## tetragonal Nb4N3, Nb-site Sc (Sc_Nb) (4-fold site), 1 in 20
PBEsol results
substitutional energy: -0.68 eV

## Zr2TiS6 (C2/m)
vdW-DF-cx results
volume per atom: 21.1 Å3/atom